amorphous Si3N4 with 4.3 NH2 and 4.3 NH per nm², MoCl5 adsorbed on a full inhibitor layer of CF3COOH (bound by CF3COOH + NH2* → C2O2F3* + NH3; 3.4 per nm²), less one molecule per cell,, 1.16 nm² cell, gas at 10 Pa | transition-state theory on r²SCAN+rVV10 (remark: not checked against measurements; one patch of a glass that a learned potential made; the slab has a lower form; with estimated vibrations) | log10 θ_eq of the intact molecule at 400 °C, neglecting reactions -5.7
InP, substitutional Si on the In site (Si_In), defect charge +1, concentration 1e20 cm⁻³, carrier-phonon scattering not included | HSE06 (partly with r²SCAN force constants) + T-matrix and Boltzmann transport (remark: the same calculation in r2SCAN missed its lab check on dopants that give free carriers; the defect's scattering is probably a little low) | κ_L at 200 K 46.7 W/m-K | κ_L at 400 K 26.5 W/m-K | κ_L at 600 K 18.2 W/m-K
amorphous TiO2 surface with an OH density of 4.1 nm⁻², tetraisopropoxohafnium adsorbed, 1.46 nm² surface unit cell | rev-vdW-DF2//r²SCAN+rVV10 (remark: not checked against measurements; one patch of a glass that a learned potential made) | molecular adsorption energy (negative if bound) -2.46 eV
gaseous [Zn(iBu)2]2 | PBE0-D3(BJ) | total dipole moment 0.40 D | E(HOMO) -6.59 eV | theoretical E_LUMO − E_HOMO 6.14 eV | vibrational zero-point energy 1271.3 kJ/mol | standard molar entropy at 298 K 757 J/(mol K) | harmonic frequency of the mode with the highest IR intensity 3113 cm^-1
otherwise clean Si(001)-(2×1) with a Ge top layer, reaction BH* → B* + H* (decomposition of an adsorbed fragment; the group's H moves to a surface Ge atom that is three or more bonds from its site) bridging neighbouring atoms of two dimers in one row (Ge and Ge), surface cell area 2.36 nm² | RPBE//r²SCAN+rVV10 (remark: r2SCAN+rVV10 missed its lab check on barriers; a lower path may exist; a spin crossing wasn't calculated; a state with two lone dangling bonds may have a lower, spin-polarized form; its electronic state is in doubt; the reference surface relaxed to a lower form; the surface rearranged as it relaxed) | reverse barrier 0.97 eV
the second transition state in the aqueous cleavage of the Si-H bond of Si(SiH3)(CH3)(OH)-H (a cluster model of silicon with carbon) by F⁻, 3 further explicit waters, etchant at 1 mol/L, associative path; at this point: Si-H breaks | B3LYP-D4/C-PCM | Si–H_LG distance (LG: leaving group) 2.755 Å | magnitude of the imaginary frequency ν‡ 79 cm^-1
m-ZrO2, substitutional Ca on the Zr site (Ca_Zr), net magnetization 1 μB (q = -1), 0 μB (q = -2) | DD-r²SCAN + one-dimensional multiphonon theory with HSE06 coupling (remark: one charge is never the lowest (negative U); the host also self-traps holes; from an extrapolated curve; near or past the s-wave limit, so it only shows fast capture; such values missed their lab check badly, and real capture can be far faster) | direct NMP hole capture cross section, 300 K, charge state -2 2.9e-12 cm²
conversion of adsorbed Ti(NH2)F2 and adsorbed hydrogen into adsorbed Ti(NH2)F and adsorbed HF on N/Ti-terminated TiN(100) | harmonic transition-state theory on r²SCAN+rVV10//rev-vdW-DF2 (remark: the same calculation in rev-vdW-DF2 missed its lab check on barriers; freeing the products takes more than this barrier; a reactant or product has no intact minimum) | log10 of the forward rate constant in site⁻¹ s⁻¹ at 200 °C and unit coverages -7.7 | log10 of the forward rate constant in site⁻¹ s⁻¹ at 300 °C and unit coverages -4.1 | log10 of the forward rate constant in site⁻¹ s⁻¹ at 400 °C and unit coverages -1.6
the gas-phase reaction W2O2Cl8 → 2 WOCl4 | PBE0-D3(BJ) (remark: not checked against measurements) | ΔH_diss(298 K) 39.1 kJ/mol | Δ_rS(298 K, 1 bar) 179 J/(mol K)
Ga diffusion along the Σ7 (321)[-111] symmetric tilt grain boundary in fcc Al | r²SCAN (remark: this method missed its lab check) | relative energy of substitutional Ga, referenced to the most stable Ga state there 0.00 eV | energy of the Ga_Al–V_Al pair relative to the most stable Ga state there 0.33 eV | relative energy of the Ga interstitial or interstitialcy, referenced to the most stable Ga state there 0.35 eV
amorphous SiO2 with a methylated surface, used as a model of SiOCH, having 2.8 Si-CH3 and 1.4 OH per square nanometer, reaction O-H* + Hf(MeCp)2Me(OMe) → O-Hf(MeCp)2Me* + MeOH (Hf(MeCp)2Me(OMe) = methoxo(methyl)bis(methylcyclopentadienyl)hafnium), 1.45 nm² surface unit cell | r²SCAN+rVV10 (remark: one patch of a glass that a learned potential made; the slab may have a lower form) | Bader charge on the reacting H atom in the transition state 0.64 e | Bader charge on the reacting Hf atom in the transition state 2.27 e
O at the Σ5 (001) twist grain boundary in fcc Ir, substituting on the most compressed Ir site, one solute atom per 0.74 nm² | r²SCAN (remark: this method missed its lab check; the solute relaxes over 1 Å off that site) | ΔE_seg (bulk Ir substitutional reference, negative = exothermic segregation) -0.13 eV